{"formula": "tetragonal In₁₂ZnCa₃", "sg": "P4/mmm, No. 123", "xc": "r2SCAN", "width of the hyperbolic region [eV]": 0.00, "mean ε2 over 800–2500 nm (interband only, no Drude term)": 78}
{"formula": "orthorhombic Al₂YLa", "sg": "Imm2, No. 44", "xc": "r2SCAN", "width of the hyperbolic region [eV]": 0.00, "mean ε2 over 800–2500 nm (interband only, no Drude term)": 35}
{"formula": "Mg4NiAu2", "sg": "R-3m", "xc": "r2SCAN", "width of the hyperbolic region [eV]": 0.00, "mean ε2 over 800–2500 nm (interband only, no Drude term)": 40}
{"formula": "Mg4PdPt15", "sg": "P4/mmm", "xc": "r2SCAN", "width of the hyperbolic region [eV]": 0.00, "mean ε2 over 800–2500 nm (interband only, no Drude term)": 58}
{"formula": "MgPt2Al2", "sg": "Pmmn", "xc": "r2SCAN", "width of the hyperbolic region [eV]": 0.00, "mean ε2 over 800–2500 nm (interband only, no Drude term)": 40}
{"formula": "hexagonal Hf₃B₂Bi", "sg": "P6₃/mmc, No. 194", "xc": "r2SCAN", "width of the hyperbolic region [eV]": 0.00, "mean ε2 over 800–2500 nm (interband only, no Drude term)": 32}
{"formula": "Mo2Pd6Pt", "sg": "C2/m", "xc": "r2SCAN", "width of the hyperbolic region [eV]": 0.00, "mean ε2 over 800–2500 nm (interband only, no Drude term)": 69}
{"formula": "orthorhombic IrRh₅Hf₆", "sg": "Immm, No. 71", "xc": "r2SCAN", "width of the hyperbolic region [eV]": 0.00, "mean ε2 over 800–2500 nm (interband only, no Drude term)": 29}
{"formula": "YMg2Cu3", "sg": "P63/mmc", "xc": "r2SCAN", "width of the hyperbolic region [eV]": 0.00, "mean ε2 over 800–2500 nm (interband only, no Drude term)": 44}
{"formula": "monoclinic In₅Au₂Sr₄", "sg": "P2/m, No. 10", "xc": "r2SCAN", "width of the hyperbolic region [eV]": 0.00, "mean ε2 over 800–2500 nm (interband only, no Drude term)": 38}
{"formula": "LaPdGe", "sg": "I41md", "xc": "r2SCAN", "width of the hyperbolic region [eV]": 0.00, "mean ε2 over 800–2500 nm (interband only, no Drude term)": 36}
{"formula": "rhombohedral GaAg", "sg": "R-3m, No. 166", "xc": "r2SCAN", "width of the hyperbolic region [eV]": 0.00, "mean ε2 over 800–2500 nm (interband only, no Drude term)": 52}
{"formula": "monoclinic PdSb", "sg": "P2₁/m, No. 11", "xc": "r2SCAN", "width of the hyperbolic region [eV]": 0.00, "mean ε2 over 800–2500 nm (interband only, no Drude term)": 43}
{"formula": "tetragonal ZnPd₄Mg₅", "sg": "P4/mmm, No. 123", "xc": "r2SCAN", "width of the hyperbolic region [eV]": 0.00, "mean ε2 over 800–2500 nm (interband only, no Drude term)": 35}
{"formula": "orthorhombic IrMg₄Ca", "sg": "Pmma, No. 51", "xc": "r2SCAN", "width of the hyperbolic region [eV]": 0.00, "mean ε2 over 800–2500 nm (interband only, no Drude term)": 43}
{"formula": "tetragonal Pt₃TiCa₂Ge₄", "sg": "P-4m2, No. 115", "xc": "r2SCAN", "width of the hyperbolic region [eV]": 0.00, "mean ε2 over 800–2500 nm (interband only, no Drude term)": 30}
{"formula": "orthorhombic Ga₅ZnSc₂", "sg": "Pbam, No. 55", "xc": "r2SCAN", "width of the hyperbolic region [eV]": 0.00, "mean ε2 over 800–2500 nm (interband only, no Drude term)": 22}
{"formula": "tetragonal BiSn₃Pt₄La₂", "sg": "P-4m2, No. 115", "xc": "r2SCAN", "width of the hyperbolic region [eV]": 0.00, "mean ε2 over 800–2500 nm (interband only, no Drude term)": 32}
{"formula": "hexagonal Zn₃Pt₂NiLa₃", "sg": "P-62m, No. 189", "xc": "r2SCAN", "width of the hyperbolic region [eV]": 0.00, "mean ε2 over 800–2500 nm (interband only, no Drude term)": 42}
{"formula": "tetragonal RhMoTi₂", "sg": "P4/mmm, No. 123", "xc": "r2SCAN", "width of the hyperbolic region [eV]": 0.00, "mean ε2 over 800–2500 nm (interband only, no Drude term)": 45}
{"formula": "orthorhombic AuAgLaSr", "sg": "Amm2, No. 38", "xc": "r2SCAN", "width of the hyperbolic region [eV]": 0.00, "mean ε2 over 800–2500 nm (interband only, no Drude term)": 37}
{"formula": "tetragonal Rh₄La₂Ge₃Sb", "sg": "P-4m2, No. 115", "xc": "r2SCAN", "width of the hyperbolic region [eV]": 0.00, "mean ε2 over 800–2500 nm (interband only, no Drude term)": 35}
{"formula": "tetragonal Bi", "sg": "I4/mmm, No. 139", "xc": "r2SCAN+rVV10", "width of the hyperbolic region [eV]": 0.00, "mean ε2 over 800–2500 nm (interband only, no Drude term)": 22}
{"formula": "rhombohedral AuAg₂Ba", "sg": "R3m, No. 160", "xc": "r2SCAN", "width of the hyperbolic region [eV]": 0.00, "mean ε2 over 800–2500 nm (interband only, no Drude term)": 30}